Relaxed structures from a DFT study of As on Ga's site near the interface of HfO2 on GaAs(110)

They can include metastable forms and reference structures, such as a clean host or a free molecule. Learned potentials proposed many of the starting structures, and made any amorphous part.

A periodic cell (As49Ga47H4Hf39O78, charge -1, net moment 1 μB), relaxed in r2SCAN:
217
Lattice="11.3358 0 0 0 12.0234 0 -0.0142 0.5917 27.5038" pbc="T T T"
As 7.019 0.15 0.041
Ga 8.186 2.301 0.146
As 6.862 4.391 0.311
As 1.224 4.123 0.427
As 1.179 0.241 0.451
Ga 2.751 2.16 0.488
Ga 8.676 10.401 0.503
As 3.044 10.709 0.494
Ga 8.437 6.21 0.626
As 1.34 8.216 0.622
Ga 2.515 6.128 0.749
As 7.261 8.381 0.663
Ga 5.849 0.3 2.268
As 9.758 2.258 2.259
As 4.258 2.211 2.448
Ga 5.606 4.267 2.431
Ga 11.266 0.31 2.507
Ga 11.247 4.173 2.47
As 4.24 6.284 2.464
Ga 5.588 8.345 2.494
As 9.909 6.237 2.554
Ga 11.304 8.26 2.581
As 9.944 10.287 2.574
As 4.264 10.439 2.584
As 7.084 0.255 4.409
Ga 8.476 2.259 4.36
As 1.424 4.229 4.417
As 7.032 4.241 4.44
As 1.379 0.296 4.501
Ga 2.88 2.236 4.472
Ga 8.431 6.247 4.496
Ga 2.829 6.258 4.479
As 1.417 8.261 4.54
As 7.029 8.277 4.491
Ga 2.778 10.309 4.532
Ga 8.467 10.272 4.51
Ga 5.662 0.23 6.404
As 9.896 2.259 6.383
Ga -0.001 4.247 6.41
Ga 11.306 0.256 6.505
As 4.245 2.226 6.499
Ga 5.647 4.235 6.463
As 4.24 6.241 6.495
As 9.892 6.244 6.47
Ga 11.319 8.246 6.524
Ga 5.637 8.259 6.495
As 4.223 10.265 6.502
As 9.912 10.253 6.503
As 7.091 0.206 8.395
Ga 8.482 2.235 8.386
As 1.432 4.236 8.397
As 1.38 0.225 8.527
Ga 2.817 2.21 8.492
As 7.058 4.229 8.469
Ga 2.84 6.239 8.51
Ga 8.482 6.232 8.473
As 1.415 8.227 8.518
As 7.067 8.247 8.49
Ga 8.517 10.23 8.516
Ga 2.805 10.255 8.5
As 9.951 2.233 10.357
Ga 0.04 4.228 10.38
Ga 5.654 12.221 10.369
As 4.217 2.185 10.503
Ga 5.606 4.209 10.459
As 4.238 6.239 10.535
As 9.908 6.202 10.463
Ga 0.029 8.172 10.54
Ga 5.628 8.263 10.477
As 4.18 10.247 10.508
As 9.971 10.19 10.527
Ga -0.003 12.239 10.573
As 7.256 12.203 12.234
Ga 8.478 2.294 12.275
As 1.506 4.184 12.336
As 7.012 4.208 12.449
Ga 8.369 6.228 12.373
As 7.009 8.244 12.476
Ga 8.551 10.138 12.518
Ga 2.713 10.223 12.52
Ga 2.895 2.148 12.604
As 1.436 8.126 12.577
Ga 2.955 6.156 12.664
As 1.347 12.248 12.662
Ga 5.647 12.112 13.955
As 10.004 2.332 14.217
Ga 11.311 4.487 14.157
As 9.662 6.233 14.414
Ga 11.165 8.187 14.428
As 4.139 10.228 14.424
Ga 5.683 4.155 14.536
Ga 5.631 8.247 14.528
As 4.316 2.073 14.594
Ga 11.109 12.217 14.645
As 9.776 10.185 14.693
As 4.288 6.18 14.76
H 8.954 2.407 15.301
O 1.166 5.04 15.419
O 6.476 11.662 15.598
H 6.577 8.479 15.748
O 7.027 4.098 15.946
O 0.404 7.998 16.314
O 0.08 0.691 16.519
Hf 4.373 11.894 16.643
Hf 8.331 5.591 16.735
Hf 1.564 6.229 16.833
O 8.661 7.877 17.209
O 9.069 3.796 17.31
Hf 10.247 9.043 17.342
O 6.53 6.271 17.409
Hf 7.253 11.595 17.379
O 3.075 1.152 17.482
O 5.853 1.168 17.476
O 2.738 10.716 17.489
O 8.518 1.294 17.647
Hf 6.924 2.841 17.613
O 3.232 7.462 17.624
Hf 10.384 2.299 17.662
O 2.885 4.893 17.717
O 5.085 3.745 17.832
O 5.381 10.482 17.783
O 9 10.646 17.823
O 0.221 5.496 18.032
Hf 4.642 5.914 18.009
Hf 1.288 12.147 18.071
O 1.075 2.42 18.216
Hf 3.204 2.987 18.383
Hf 3.71 9.258 18.486
O 8.711 5.929 18.734
O 0.092 10.369 18.67
Hf 7.417 7.554 18.921
O 10.789 0.882 19.133
O 10.629 7.902 19.052
O 5.288 7.734 19.199
O 7.249 11.771 19.474
O 7.169 3.175 19.65
Hf 10.541 5.895 19.636
Hf 9.31 11.643 19.646
O 10.421 3.421 19.681
O 2.16 9.021 19.853
O 7.717 9.265 19.866
O 1.917 0.621 20
O 4.326 2.095 20.035
O 2.247 3.706 20.049
O 4.981 5.181 19.951
O 4.192 10.362 20.227
Hf 0.179 9.103 20.376
Hf 0.719 2.361 20.455
Hf 6.286 10.446 20.65
O 7.259 6.791 20.806
Hf 5.535 3.396 20.947
Hf 8.779 3.365 20.945
O 8.941 1.22 20.982
O 0.657 6.337 21.035
O 10.174 10.555 21.097
Hf 3.502 0.494 21.233
O 9.409 5.255 21.219
Hf 5.277 6.734 21.262
O 3.293 6.981 21.304
Hf 2.266 5.131 21.545
O 5.451 12.101 21.577
O 10.037 7.992 21.685
Hf 3.14 9.073 21.744
O 5.327 8.77 21.808
O 0.172 1.231 22.114
O 0.916 3.631 22.122
O 7.235 4.316 22.118
O 4.116 4.24 22.214
O 1.151 8.854 22.232
O 7.619 10.895 22.273
O 2.954 1.756 22.62
Hf 8.174 6.245 22.58
O 3.097 10.971 22.623
O 5.975 2.301 22.689
Hf 9.198 9.527 22.749
Hf 9.667 0.845 22.881
O 9.341 2.953 22.858
Hf 0.181 7.192 23.071
O 5.893 6.443 23.169
O 7.708 8.254 23.291
O 1.791 5.851 23.366
Hf 6.306 12.266 23.367
O 9.987 5.986 23.608
O 3.573 8.379 23.725
Hf 0.933 2.38 23.783
O 10.043 11.1 23.819
Hf 4.253 3.024 23.949
Hf 5.725 8.59 23.906
Hf 7.627 3.171 24.025
O 7.937 1.122 24.08
O 5.577 10.57 24.129
O 10.242 8.552 24.187
O 4.721 0.99 24.535
O 7.828 5.304 24.497
O 10.696 1.405 24.639
Hf 3.444 11.5 24.563
O 1.702 12.459 24.745
O 2.449 3.183 24.818
O 4.024 5.013 24.774
O 0.189 4.166 24.889
O 5.943 3.503 25.018
Hf 5.835 5.652 25.212
O 0.802 7.172 25.153
Hf 2.04 5.217 25.279
O 0.952 9.842 25.273
Hf 9.842 5.082 25.405
Hf 11.291 11.62 25.419
Hf 2.552 8.474 25.496
O 5.774 7.579 25.573
O 8.831 3.381 25.825
O 3.675 10.015 25.808
Hf 10.738 8.54 26.115
O 3.092 6.748 26.386
O 9.671 6.795 26.575
O 9.998 10.408 26.622
H 3.796 2.722 26.846
H 6.361 8.986 26.96

A periodic cell (As49Ga47H4Hf39O78), relaxed in r2SCAN:
217
Lattice="11.3358 0 0 0 12.0234 0 -0.0142 0.5917 27.5038" pbc="T T T"
As 7.004 0.138 0.038
Ga 8.175 2.299 0.128
As 6.867 4.399 0.3
As 1.313 4.138 0.446
As 1.211 0.123 0.48
Ga 2.794 2.102 0.506
Ga 8.652 10.39 0.506
Ga 8.454 6.208 0.634
As 2.857 10.306 0.639
Ga 2.654 6.147 0.744
As 1.361 8.255 0.717
As 7.256 8.364 0.679
As 9.775 2.247 2.232
Ga 5.817 0.252 2.258
Ga 5.641 4.236 2.434
Ga 11.271 0.292 2.525
As 4.271 2.185 2.467
Ga 11.279 4.155 2.466
As 4.289 6.263 2.514
As 9.937 6.222 2.552
Ga 5.638 8.308 2.554
As 9.92 10.288 2.584
Ga 11.277 8.276 2.683
As 4.231 10.339 2.666
Ga 8.48 2.222 4.342
As 7.058 0.219 4.398
As 1.428 4.204 4.427
As 7.055 4.216 4.443
As 1.38 0.275 4.519
Ga 2.883 2.213 4.491
Ga 2.829 6.23 4.505
Ga 8.459 6.221 4.511
As 7.063 8.249 4.535
Ga 8.467 10.26 4.54
As 1.422 8.238 4.598
Ga 2.771 10.287 4.624
Ga 5.663 0.217 6.419
As 9.889 2.232 6.379
Ga -0.002 4.217 6.421
Ga 11.308 0.241 6.527
As 4.25 2.212 6.508
Ga 5.66 4.216 6.47
As 4.247 6.22 6.508
As 9.9 6.217 6.489
Ga 5.644 8.236 6.526
As 9.916 10.238 6.522
Ga 11.312 8.224 6.569
As 4.237 10.247 6.555
As 7.095 0.193 8.401
Ga 8.483 2.22 8.393
As 1.433 4.218 8.402
As 1.384 0.212 8.54
Ga 2.82 2.197 8.504
As 7.06 4.212 8.476
Ga 2.84 6.22 8.524
Ga 8.482 6.213 8.489
As 1.42 8.211 8.543
As 7.073 8.229 8.511
Ga 2.805 10.241 8.538
Ga 8.517 10.215 8.533
As 9.954 2.223 10.359
Ga 0.041 4.217 10.386
Ga 5.654 12.212 10.373
As 4.219 2.174 10.508
Ga 5.604 4.198 10.464
As 4.239 6.227 10.545
As 9.911 6.189 10.472
Ga 5.626 8.251 10.494
As 4.185 10.237 10.531
As 9.975 10.178 10.535
Ga 0.029 8.159 10.557
Ga -0.004 12.229 10.582
As 7.261 12.197 12.228
Ga 8.477 2.289 12.274
As 1.507 4.176 12.34
As 7.013 4.202 12.449
Ga 8.368 6.22 12.377
As 7.011 8.236 12.486
Ga 8.548 10.132 12.52
Ga 2.714 10.216 12.535
Ga 2.891 2.141 12.606
As 1.441 8.119 12.586
Ga 2.954 6.147 12.674
As 1.349 12.241 12.665
Ga 5.646 12.108 13.941
As 10.002 2.332 14.217
Ga 11.312 4.486 14.158
As 9.666 6.234 14.413
Ga 11.165 8.191 14.423
As 4.143 10.225 14.433
Ga 5.684 4.152 14.532
Ga 5.635 8.245 14.537
As 4.319 2.07 14.588
Ga 11.107 12.219 14.636
As 9.776 10.187 14.691
As 4.294 6.176 14.766
H 8.949 2.4 15.301
O 1.17 5.041 15.416
O 6.484 11.677 15.584
H 6.575 8.482 15.76
O 7.03 4.103 15.94
O 0.408 8.007 16.309
O 0.078 0.703 16.511
Hf 4.374 11.916 16.628
Hf 8.334 5.595 16.725
Hf 1.566 6.241 16.82
O 8.666 7.887 17.2
O 9.066 3.804 17.31
Hf 10.249 9.053 17.328
O 6.536 6.278 17.405
Hf 7.252 11.604 17.362
O 3.078 1.17 17.478
O 5.856 1.177 17.468
O 2.735 10.735 17.473
O 8.524 1.301 17.648
Hf 10.387 2.312 17.642
Hf 6.924 2.85 17.606
O 3.24 7.478 17.601
O 2.882 4.91 17.719
O 5.084 3.757 17.821
O 5.385 10.493 17.767
O 8.996 10.651 17.814
O 0.224 5.51 18.024
Hf 4.643 5.925 17.991
Hf 1.29 12.168 18.056
O 1.075 2.442 18.203
Hf 3.2 3.006 18.373
Hf 3.714 9.276 18.451
O 8.717 5.943 18.726
O 0.087 10.394 18.662
Hf 7.424 7.567 18.904
O 10.639 7.918 19.045
O 10.794 0.909 19.125
O 5.288 7.739 19.188
O 7.251 11.787 19.463
O 7.162 3.188 19.646
Hf 10.544 5.907 19.624
Hf 9.316 11.666 19.617
O 10.425 3.445 19.678
O 2.16 9.029 19.829
O 4.968 5.184 19.949
O 7.715 9.273 19.867
O 1.908 0.645 19.989
O 4.325 2.11 20.028
O 2.244 3.716 20.048
O 4.193 10.385 20.196
Hf 0.712 2.377 20.446
Hf 0.179 9.13 20.359
Hf 6.286 10.467 20.627
O 7.262 6.798 20.789
Hf 5.533 3.409 20.946
Hf 8.777 3.381 20.929
O 8.94 1.24 20.969
O 0.653 6.334 21.042
O 10.17 10.581 21.082
Hf 3.509 0.503 21.192
O 9.408 5.27 21.214
Hf 5.28 6.752 21.231
O 3.292 6.986 21.295
Hf 2.274 5.136 21.542
O 5.449 12.11 21.578
O 10.046 8.014 21.669
Hf 3.142 9.079 21.697
O 5.323 8.788 21.779
O 0.17 1.251 22.119
O 0.933 3.636 22.131
O 7.231 4.328 22.11
O 4.105 4.232 22.225
O 1.155 8.862 22.224
O 7.618 10.912 22.268
O 2.988 1.709 22.65
Hf 8.172 6.252 22.561
O 3.061 10.971 22.558
O 5.98 2.312 22.693
Hf 9.191 9.554 22.715
O 9.339 2.97 22.848
Hf 9.658 0.863 22.86
Hf 0.177 7.198 23.039
O 5.888 6.457 23.149
O 7.711 8.266 23.257
O 1.788 5.873 23.366
Hf 6.307 12.277 23.366
O 9.986 6.005 23.604
O 3.588 8.394 23.694
Hf 0.91 2.402 23.79
O 10.041 11.114 23.803
Hf 5.747 8.613 23.865
Hf 4.254 3.033 23.956
Hf 7.619 3.181 24.009
O 7.938 1.135 24.076
O 5.554 10.582 24.109
O 10.202 8.563 24.18
O 7.826 5.322 24.485
Hf 3.403 11.581 24.453
O 4.738 1.015 24.557
O 10.667 1.429 24.645
O 1.661 12.491 24.742
O 2.439 3.206 24.814
O 4.015 5.036 24.796
O 0.181 4.195 24.909
O 5.942 3.536 25.011
O 0.809 7.22 25.15
Hf 5.835 5.683 25.188
Hf 2.037 5.239 25.274
O 0.906 9.855 25.286
Hf 9.819 5.1 25.395
Hf 2.55 8.512 25.4
Hf 11.253 11.647 25.412
O 5.771 7.616 25.545
O 3.55 10.139 25.743
O 8.819 3.391 25.818
Hf 10.723 8.574 26.064
O 3.096 6.832 26.373
O 9.707 6.802 26.587
O 9.973 10.422 26.618
H 3.807 2.61 26.835
H 6.34 8.94 26.987

A periodic cell (As49Ga47H4Hf39O78, charge +2), relaxed in r2SCAN:
217
Lattice="11.3358 0 0 0 12.0234 0 -0.0142 0.5917 27.5038" pbc="T T T"
Ga 8.207 2.281 0.066
As 1.292 0.106 0.344
As 6.897 4.379 0.27
As 1.335 4.032 0.443
Ga 2.93 2.1 0.475
Ga 8.684 10.38 0.46
Ga 8.512 6.155 0.614
As 7.345 8.314 0.62
As 2.648 10.106 0.61
Ga 2.729 5.966 0.808
As 1.293 8.05 0.774
Ga 5.896 0.253 2.161
As 9.83 2.167 2.163
Ga 5.718 4.182 2.423
As 4.333 10.255 2.421
Ga 0.007 0.214 2.481
As 4.331 2.142 2.459
Ga 11.326 4.071 2.48
As 9.966 6.128 2.541
As 4.348 6.197 2.542
Ga 5.737 8.202 2.48
As 9.939 10.25 2.546
Ga 11.221 8.209 2.771
As 7.065 0.15 4.345
Ga 8.528 2.14 4.298
As 1.465 4.15 4.426
As 7.109 4.142 4.428
As 1.431 0.228 4.466
Ga 2.928 2.171 4.482
Ga 2.859 6.175 4.521
Ga 8.488 6.159 4.506
As 7.102 8.201 4.498
Ga 2.801 10.231 4.477
Ga 8.499 10.219 4.524
As 1.454 8.188 4.591
As 9.916 2.177 6.343
Ga 5.684 0.181 6.389
Ga 0.017 4.172 6.416
As 4.262 10.207 6.436
Ga 0.004 0.192 6.496
As 4.278 2.174 6.495
Ga 5.696 4.169 6.46
As 4.282 6.177 6.502
As 9.928 6.18 6.474
Ga 5.671 8.196 6.492
As 9.938 10.201 6.501
Ga -0.002 8.191 6.575
Ga 8.503 2.186 8.37
As 1.448 4.188 8.393
As 7.109 12.186 8.371
As 1.405 0.184 8.505
Ga 2.836 2.171 8.495
As 7.085 4.182 8.464
Ga 2.859 6.187 8.519
Ga 8.499 6.188 8.478
As 1.444 8.183 8.529
As 7.088 8.204 8.481
Ga 2.822 10.213 8.464
Ga 8.532 10.189 8.52
As 9.966 2.207 10.339
Ga 0.05 4.204 10.381
Ga 5.663 12.197 10.35
As 4.23 2.16 10.496
Ga 5.617 4.182 10.456
As 4.252 6.211 10.536
As 9.922 6.178 10.461
Ga 0.041 8.147 10.548
Ga 5.634 8.238 10.467
As 4.194 10.223 10.473
As 9.987 10.164 10.517
Ga 0.007 12.213 10.559
As 7.266 12.193 12.208
Ga 8.481 2.285 12.257
As 1.507 4.178 12.341
As 7.019 4.201 12.444
Ga 8.37 6.222 12.367
As 7.012 8.237 12.463
Ga 8.552 10.13 12.504
Ga 2.724 10.217 12.503
Ga 2.891 2.141 12.595
As 1.446 8.123 12.575
As 1.355 12.239 12.644
Ga 2.954 6.15 12.667
Ga 5.655 12.116 13.927
As 9.998 2.342 14.208
Ga 11.303 4.502 14.155
As 9.657 6.251 14.412
Ga 11.163 8.206 14.414
As 4.144 10.24 14.414
Ga 5.676 4.176 14.527
Ga 5.637 8.26 14.518
As 4.329 2.078 14.57
Ga 11.108 12.234 14.624
As 9.777 10.202 14.681
As 4.286 6.199 14.763
H 8.941 2.391 15.292
O 1.145 5.057 15.43
O 6.476 11.702 15.588
H 6.589 8.491 15.735
O 7.007 4.151 15.958
O 0.397 8.032 16.311
O 0.071 0.743 16.512
Hf 4.362 11.96 16.607
Hf 8.316 5.635 16.73
Hf 1.558 6.274 16.812
O 8.655 7.914 17.212
O 9.053 3.841 17.308
Hf 10.234 9.085 17.315
O 6.522 6.33 17.444
Hf 7.223 11.635 17.371
O 3.079 1.219 17.472
O 5.852 1.221 17.463
O 2.722 10.781 17.472
Hf 10.385 2.356 17.627
Hf 6.92 2.892 17.616
O 3.233 7.518 17.633
O 8.534 1.327 17.702
O 2.884 4.942 17.703
O 5.369 10.537 17.778
O 8.961 10.668 17.81
O 5.092 3.812 17.872
O 0.235 5.557 18.048
Hf 4.626 5.972 18.007
Hf 1.293 12.224 18.051
O 1.078 2.496 18.2
Hf 3.205 3.052 18.374
Hf 3.699 9.33 18.46
O 8.713 5.976 18.747
O 0.05 10.457 18.672
Hf 7.426 7.599 18.925
O 10.631 7.965 19.049
O 10.812 0.974 19.133
O 5.274 7.798 19.248
O 7.245 11.817 19.488
Hf 10.543 5.955 19.633
Hf 9.325 11.726 19.571
O 7.15 3.253 19.658
O 10.417 3.498 19.674
O 2.143 9.096 19.86
O 7.692 9.293 19.914
O 1.925 0.696 19.987
O 4.339 2.163 20.05
O 4.873 5.263 20
O 2.25 3.773 20.052
O 4.186 10.398 20.214
Hf 0.714 2.436 20.422
Hf 0.152 9.194 20.355
Hf 6.266 10.509 20.627
O 7.242 6.836 20.827
Hf 8.774 3.415 20.915
O 8.92 1.277 20.966
Hf 5.521 3.485 20.958
O 0.666 6.402 21.052
O 10.111 10.634 21.077
Hf 3.487 0.619 21.232
O 9.406 5.304 21.234
Hf 5.25 6.846 21.245
O 3.276 7.103 21.488
Hf 2.273 5.179 21.554
O 5.414 12.112 21.627
O 10.037 8.056 21.673
Hf 3.106 9.195 21.72
O 5.266 8.867 21.903
O 0.154 1.3 22.082
O 0.889 3.721 22.118
O 7.209 4.345 22.118
O 1.126 8.951 22.237
O 4.09 4.276 22.257
O 7.512 10.854 22.356
O 2.865 1.88 22.591
Hf 8.172 6.268 22.566
O 3.047 11.087 22.575
O 5.918 2.322 22.714
Hf 9.18 9.594 22.709
Hf 9.653 0.918 22.84
O 9.319 3.004 22.854
Hf 0.198 7.258 23.027
O 5.861 6.525 23.175
O 7.749 8.274 23.35
O 1.773 5.911 23.39
Hf 6.25 12.271 23.413
O 9.99 6.081 23.621
Hf 0.94 2.429 23.725
O 10.043 11.152 23.775
Hf 5.828 8.674 23.912
O 7.905 1.143 24.043
Hf 4.213 3.038 23.954
Hf 7.575 3.186 23.984
O 3.515 8.928 24.003
O 10.25 8.626 24.174
O 5.538 10.613 24.363
O 4.553 0.939 24.477
O 7.803 5.329 24.473
Hf 3.399 11.358 24.543
O 10.716 1.456 24.62
O 1.717 12.417 24.689
O 3.99 5.043 24.782
O 2.414 3.201 24.856
O 0.173 4.232 24.899
O 5.908 3.54 25.017
Hf 5.804 5.695 25.162
O 0.887 7.298 25.186
Hf 2.019 5.227 25.273
Hf 11.274 11.668 25.349
Hf 9.796 5.096 25.358
O 0.978 9.879 25.385
O 5.647 7.632 25.555
Hf 2.533 8.492 25.66
O 8.808 3.372 25.773
Hf 10.712 8.589 26.051
O 3.11 6.751 26.44
O 3.389 10.318 26.47
O 9.753 6.788 26.563
O 10.001 10.447 26.59
H 3.915 2.595 26.788
H 6.423 8.853 26.933
As 7.033 0.712 27.462

A periodic cell (As49Ga47H4Hf39O78, charge +2), relaxed in r2SCAN:
217
Lattice="11.3358 0 0 0 12.0234 0 -0.0142 0.5917 27.5038" pbc="T T T"
Ga 8.168 2.296 0.076
As 1.23 0.143 0.342
As 6.859 4.388 0.289
As 1.33 4.063 0.45
Ga 2.85 2.079 0.48
Ga 8.684 10.382 0.466
Ga 8.475 6.169 0.609
As 7.316 8.333 0.639
As 1.269 8.063 0.713
Ga 2.684 6.037 0.775
As 2.026 10.22 1.618
Ga 5.861 0.242 2.174
As 9.751 2.253 2.205
Ga 11.27 0.318 2.44
Ga 5.66 4.198 2.419
As 4.295 2.151 2.458
Ga 11.3 4.116 2.458
As 4.314 6.232 2.528
Ga 5.71 8.237 2.492
As 4.341 10.28 2.466
As 9.9 6.138 2.569
As 9.945 10.275 2.555
Ga 11.208 8.177 2.703
Ga 8.491 2.185 4.322
As 7.061 0.191 4.354
As 1.45 4.189 4.414
As 7.051 4.181 4.447
As 1.41 0.257 4.456
Ga 2.901 2.19 4.471
Ga 2.842 6.215 4.5
Ga 8.455 6.172 4.519
As 7.089 8.229 4.51
Ga 8.493 10.24 4.505
Ga 2.87 10.274 4.496
As 1.447 8.239 4.566
As 9.914 2.217 6.35
Ga 5.691 0.193 6.389
Ga 0.024 4.199 6.399
Ga 0.014 0.215 6.477
As 4.265 2.195 6.491
Ga 5.672 4.188 6.468
As 4.266 6.22 6.498
As 9.926 6.209 6.475
Ga 0.015 8.208 6.543
Ga 5.678 8.223 6.499
As 4.261 10.237 6.508
As 9.94 10.231 6.492
As 7.124 0.189 8.37
Ga 8.525 2.196 8.374
As 1.453 4.216 8.384
As 1.404 0.208 8.512
Ga 2.848 2.181 8.489
As 7.091 4.208 8.462
Ga 2.872 6.205 8.515
Ga 8.521 6.2 8.476
As 1.433 8.216 8.536
As 7.106 8.226 8.485
Ga 2.841 10.223 8.502
Ga 8.554 10.201 8.513
As 9.984 2.224 10.346
Ga 0.081 4.205 10.38
Ga 5.691 12.193 10.357
As 4.25 2.17 10.484
Ga 5.644 4.178 10.457
As 4.272 6.231 10.525
As 9.935 6.187 10.464
Ga 5.672 8.24 10.473
As 4.213 10.234 10.503
As 9.994 10.191 10.52
Ga 0.058 8.143 10.566
Ga 0.042 12.215 10.58
As 7.294 12.201 12.206
Ga 8.527 2.278 12.283
As 1.547 4.178 12.325
As 7.046 4.201 12.436
Ga 8.407 6.21 12.383
As 7.047 8.24 12.465
Ga 8.588 10.123 12.539
Ga 2.753 10.199 12.525
Ga 2.93 2.127 12.598
As 1.462 8.12 12.584
Ga 3 6.136 12.666
As 1.382 12.237 12.665
Ga 5.697 12.048 13.95
As 10.047 2.359 14.212
Ga 0.028 4.513 14.159
As 9.688 6.237 14.417
Ga 11.189 8.179 14.442
As 4.179 10.203 14.423
As 4.392 2.054 14.539
Ga 5.73 4.136 14.543
Ga 5.681 8.23 14.53
As 4.35 6.171 14.721
As 9.816 10.198 14.672
Ga 11.129 12.238 14.661
H 9.006 2.429 15.307
O 1.232 5.136 15.372
O 6.513 11.663 15.591
H 6.629 8.466 15.739
O 7.042 4.115 15.943
O 0.409 8.034 16.312
O 0.084 0.72 16.514
Hf 4.382 11.919 16.649
Hf 8.34 5.627 16.756
Hf 1.558 6.264 16.858
O 8.669 7.89 17.205
O 9.056 3.822 17.326
O 3.08 1.197 17.444
O 6.532 6.291 17.416
Hf 10.251 9.064 17.355
Hf 7.258 11.62 17.389
O 5.856 1.191 17.459
O 2.748 10.751 17.483
Hf 6.929 2.866 17.621
O 3.236 7.484 17.605
O 8.529 1.318 17.666
Hf 10.391 2.344 17.678
O 2.882 4.919 17.712
O 5.087 3.776 17.824
O 5.387 10.51 17.785
O 9.001 10.665 17.81
O 0.183 5.503 17.998
Hf 4.643 5.932 18.015
Hf 1.298 12.185 18.067
O 1.083 2.459 18.205
Hf 3.207 3.015 18.388
Hf 3.708 9.283 18.487
O 8.711 5.963 18.75
O 0.09 10.41 18.671
Hf 7.413 7.585 18.929
O 10.652 7.926 19.044
O 10.808 0.926 19.137
O 5.277 7.759 19.207
O 7.257 11.804 19.481
Hf 10.548 5.917 19.638
Hf 9.325 11.689 19.625
O 7.159 3.211 19.653
O 10.425 3.457 19.679
O 2.163 9.049 19.855
O 7.706 9.292 19.872
O 1.931 0.669 19.988
O 4.331 2.132 20.034
O 4.943 5.215 19.96
O 2.245 3.746 20.051
O 4.192 10.39 20.222
Hf 0.179 9.141 20.375
Hf 0.724 2.399 20.459
Hf 6.277 10.488 20.644
O 7.249 6.822 20.81
Hf 8.775 3.395 20.936
O 8.942 1.253 20.979
Hf 5.528 3.433 20.958
O 0.666 6.374 21.029
O 10.155 10.591 21.083
Hf 3.494 0.546 21.247
O 9.41 5.284 21.218
Hf 5.262 6.776 21.26
O 3.289 7.038 21.38
Hf 2.27 5.16 21.55
O 5.439 12.127 21.598
O 10.046 8.029 21.673
Hf 3.137 9.137 21.75
O 5.313 8.813 21.828
O 0.171 1.272 22.112
O 0.912 3.676 22.13
O 7.222 4.344 22.11
O 4.113 4.278 22.23
O 1.145 8.905 22.235
O 7.567 10.886 22.309
O 2.933 1.822 22.619
Hf 8.179 6.27 22.569
O 3.075 11.028 22.607
O 5.956 2.327 22.706
Hf 9.188 9.571 22.72
Hf 9.664 0.896 22.877
O 9.327 2.995 22.859
Hf 0.197 7.235 23.058
O 5.876 6.491 23.173
O 7.727 8.271 23.295
O 1.779 5.89 23.369
Hf 6.278 12.287 23.393
O 9.995 6.035 23.602
Hf 0.942 2.413 23.779
O 3.568 8.584 23.821
O 10.041 11.132 23.796
Hf 5.774 8.645 23.892
Hf 4.232 3.057 23.961
Hf 7.592 3.195 23.998
O 7.921 1.148 24.068
O 10.22 8.583 24.174
O 5.527 10.606 24.219
O 4.679 1.02 24.548
O 7.819 5.332 24.479
O 10.695 1.447 24.639
Hf 3.436 11.497 24.578
O 1.693 12.48 24.711
O 2.437 3.226 24.849
O 4.004 5.067 24.781
O 0.188 4.218 24.913
O 5.924 3.555 25.019
Hf 5.82 5.702 25.18
O 0.847 7.247 25.171
Hf 2.033 5.278 25.275
O 0.933 9.853 25.313
Hf 9.819 5.097 25.371
Hf 11.285 11.652 25.385
O 5.731 7.636 25.563
Hf 2.594 8.581 25.574
O 8.812 3.39 25.803
Hf 10.73 8.567 26.053
O 3.479 10.246 26.083
O 3.108 6.808 26.428
O 9.727 6.779 26.585
O 10 10.431 26.61
H 3.876 2.603 26.827
H 6.379 8.882 26.965
As 7.022 0.719 27.485
